DFT results

According to transition-state theory on rev-vdW-DF2//r2SCAN+rVV10, chlorotrimethylsilane adsorbed on a-SiO2 with a surface OH coverage of 4.1 per nm² (1.45 nm² supercell, gas pressure 10 Pa) (remark: not checked against measurements; one patch of a glass that a learned potential made; the slab has a lower form) has a log10 of the equilibrium fractional coverage by the intact molecule, ignoring reactions (250 °C) of -5.1.
At the transition-state theory on r2SCAN+rVV10 level, RuO4 adsorbed on a full inhibitor layer of butanal (bound by butanal → C4H7O* + ½ H2; 5.6 per nm²) on pristine (100) surface of TiN (1.78 nm² supercell, gas pressure 10 Pa) (remark: not checked against measurements; each molecule is taken to wait as the bound ion; the adsorbed precursor is ionized, so this holds only at about one per cell; with estimated vibrations) shows a log10 of the equilibrium fractional coverage by the intact molecule, ignoring reactions (250 °C) of -2.0.
According to transition-state theory on optB88-vdW//r2SCAN+rVV10, Mo(CO)6 adsorbed on a full inhibitor layer of butanoic acid (bound by nPrCOOH + NH2* → C4H7O2* + NH3; 4.3 per nm²) on a-Si3N4 with 4.3 NH2/nm² and 4.3 NH/nm² (1.16 nm² supercell, gas pressure 10 Pa) (remark: not checked against measurements; one patch of a glass that a learned potential made; the slab has a lower form; with estimated vibrations) has a log10 of the equilibrium fractional coverage by the intact molecule, ignoring reactions (250 °C) of -6.9.
At the transition-state theory on rev-vdW-DF2//r2SCAN+rVV10 level, tricarbonyl(cycloheptatriene)molybdenum adsorbed on a full inhibitor layer of trimethoxy(propyl)silane (bound by Si(nPr)(OMe)3 → SiC5H13O2* + CH2O* + ½ H2; 2.0 per nm²) on clean (110) facet of W (1.48 nm² supercell, gas pressure 10 Pa) (remark: not checked against measurements; with estimated vibrations) shows a log10 of the equilibrium fractional coverage by the intact molecule, ignoring reactions (250 °C) of -7.4.
According to transition-state theory on optB88-vdW//r2SCAN+rVV10, bis(ethylcyclopentadienyl)ruthenium adsorbed on a full inhibitor layer of methanesulfonic acid (bound by MeSO3H → CH3SO3* + ½ H2; 5.7 per nm²) on clean (0001) facet of Ru (1.57 nm² supercell, gas pressure 10 Pa) (remark: not checked against measurements; the reference layer relaxed to a lower form; with estimated vibrations) has a log10 of the equilibrium fractional coverage by the intact molecule, ignoring reactions (250 °C) of -5.8.
According to transition-state theory on optB88-vdW//r2SCAN+rVV10, MoOCl4 adsorbed on a full inhibitor layer of ethanol (bound by EtOH + OH* → C2H5O* + H2O; 5.4 per nm²), less one molecule per cell, on a-Al2O3 with a surface OH coverage of 7.2 per nm² (1.11 nm² supercell, gas pressure 10 Pa) (remark: not checked against measurements; one patch of a glass that a learned potential made; the slab has a lower form; with estimated vibrations) has a log10 of the equilibrium fractional coverage by the intact molecule, ignoring reactions (400 °C) of -5.7.